First-principles data

Calculations on BiBa5As2 [I4/mcm] with r2SCAN+rVV10 yield a spin polarization of the current of 96 %.

Calculations on Ba4SbS2 [Cmcm] with r2SCAN+rVV10 yield a spin polarization of the current of -52 %.

Calculations on PuAgRbSeS2 [P21/m] with r2SCAN+rVV10 yield a spin polarization of the current of 28 %.

Calculations on U2Tl5Br12 [C2/m] with r2SCAN+U yield a spin polarization of the current of 100 %.

With DFT (r2SCAN), we obtain for YRh4O8 [R-3m] a spin polarization of the current of -99 %.

With r2SCAN+U, we obtain for Cu2CrTi3P6O24 [P1] a spin polarization of the current of 100 %.

Calculations on Pu3K5O12 [P-62m] with r2SCAN+U yield a spin polarization of the current of 100 %.

With r2SCAN+rVV10, we obtain for V2TiSe4S2 [P3m1] a spin polarization of the current of 34 %.